PbCu2O3 in Cmmm was studied in r2SCAN, where its DOS within ~0.2 eV of E_F equals 0.322 states/eV per atom.